DFT results

| Formula | Space group | Functional | ΔE_f [eV/atom] | measured |
|---|---|---|---|---|
| O4WZn | #88 | PBEsol | -1.86 | O4WZn (sanmartinite, P2/c): formation enthalpy -2.129 eV/atom (298 K) |